DFT results

## a single Au adatom on Al(111) under 3% of biaxial compression
transition-state theory on RPBE with r2SCAN+rVV10's prefactor results
remark: not checked against measurements; only a scale, as the barrier is under 3 kT
rate per path of hopping in the easiest direction (250 °C): 1e+11 s⁻¹
rate per path of hopping in the easiest direction (400 °C): 1.8e+11 s⁻¹

## single Hf atom on freestanding monolayer 1H-WSe$_2$ with one W and its six coordinating Se atoms removed, where it lands, in a periodic sheet of 74 atoms
HSE06+rVV10 on r2SCAN+rVV10 geometries results
highest filled level relative to the vacuum (on the atom's side): -5.56 eV
lowest empty level relative to the vacuum (on the atom's side): -5.14 eV